Simulation summary

r²SCAN gives GdFeB2 [Pnma] a ΔEf of -0.37 eV atom⁻¹. r²SCAN gives ScNiGe [Pnma, orthorhombic] a ΔEf of -0.85 eV atom⁻¹. r²SCAN+D4 gives Ti4Nb2C3I6 [C2/m, monoclinic] a ΔEf of -0.73 eV atom⁻¹. GGA-PBE predicts that CsMn2P2 [I4/mmm, tetragonal] has a ΔEf of -0.49 eV atom⁻¹. GGA-PBE predicts that ThCr2Si2-type SrCo2Si2 has a ΔEf of -0.53 eV atom⁻¹. HSE predicts that RaAc2O4 [Fd-3m, cubic] has a ΔEf of -3.09 eV atom⁻¹. Experiment gives PbSeO3 (P21/m) a formation enthalpy of -127.3 kcal/mol (298 K). GGA-PBE gives lead selenite (PbSeO3) [Pnma, orthorhombic] a ΔEf of -1.02 eV atom⁻¹. r²SCAN predicts that VCo2Pt2 [R-3m, rhombohedral] has a ΔEf of -0.15 eV atom⁻¹. r²SCAN+rVV10 gives Cs2SnI2Cl4 [I4/mmm, tetragonal] a ΔEf of -1.60 eV atom⁻¹. r²SCAN+rVV10 gives Rb2LiAlF6 [P63mc] a ΔEf of -3.51 eV atom⁻¹. r²SCAN gives Sr2ZrReO6 [Pmc21] a ΔEf of -2.95 eV atom⁻¹. r²SCAN+rVV10 gives CaMgFe4P4 [P4/mmm, tetragonal] a ΔEf of -0.60 eV atom⁻¹. r²SCAN+U gives Zn2Mo3O8 [P3m1, trigonal] a ΔEf of -1.78 eV atom⁻¹. r²SCAN0 predicts that ScInF6 [R-3, rhombohedral] has a ΔEf of -3.65 eV atom⁻¹. r²SCAN gives Li3SbO4 [Cmcm] a ΔEf of -1.94 eV atom⁻¹. r²SCAN gives FeIr4Al3 [Im-3m, cubic] a ΔEf of -0.83 eV atom⁻¹. r²SCAN+rVV10 predicts that CsCuHg2Se3 [Ama2, orthorhombic] has a ΔEf of -0.53 eV atom⁻¹. r²SCAN gives Co2Ni2B [Ibam, orthorhombic] a ΔEf of -0.02 eV atom⁻¹. GGA-PBE gives natisite-type Na2TiGeO5 a ΔEf of -2.22 eV atom⁻¹. r²SCAN+D4 predicts that Nb3SeBr5 [P-1, triclinic] (ISPIN = 1) has a ΔEf of -0.99 eV atom⁻¹. When AgCl (Fm-3m) is measured, the formation enthalpy is -0.6587 eV/atom (298 K). GGA-PBE gives chlorargyrite (silver chloride) a ΔEf of -0.45 eV atom⁻¹. r²SCAN predicts that Ba2CoH5 [I4mm, tetragonal] has a ΔEf of -0.50 eV atom⁻¹. r²SCAN gives ReRu [Pmma, orthorhombic] a ΔEf of -0.10 eV atom⁻¹. r²SCAN predicts that Nb3B2C [Cmmm, orthorhombic] has a ΔEf of -0.71 eV atom⁻¹. r²SCAN gives CrV2Se3 [P6_3/mcm, hexagonal] a ΔEf of -0.91 eV atom⁻¹. r²SCAN predicts that LiBa2AlSi2 [Imm2, orthorhombic] has a ΔEf of -0.41 eV atom⁻¹. r²SCAN+rVV10 predicts that Na2Zn3Te4 [Ibam, orthorhombic] has a ΔEf of -0.64 eV atom⁻¹. r²SCAN+rVV10 predicts that NaTlTeCl6 [P312] has a ΔEf of -1.18 eV atom⁻¹. r²SCAN predicts that Sc2IrO6 [P4_2/mnm, tetragonal] has a ΔEf of -2.42 eV atom⁻¹. GGA-PBE predicts that Zr5Ru6As6 [Im-3m] has a ΔEf of -0.68 eV atom⁻¹. GGA-PBE gives Ca6Pb2Sn [P-3m1, trigonal] a ΔEf of -0.56 eV atom⁻¹. GGA-PBE predicts that Ta2W [Fd-3m, cubic] has a ΔEf of 0.39 eV atom⁻¹.